DFT results

compound & system & method & remark & core-level C 1s binding-energy shift (relative to C bonded to 3 H and Si in gaseous SiMe3(NHSiMe3), after adding the adsorbate-free surface's work function) [eV] \\
\hline
bare W(110) & C atom (in CH3; bonded to 3 H, and to 3 W of the surface) of reacted SiMe3(NHSiMe3) (split into C5H16NSi2 (on W) and CH3 (on W)), coverage 0.88 per nm² & r2SCAN ΔSCF on r2SCAN+rVV10 geometries & not checked against measurements; other products may be lower & -0.27 \\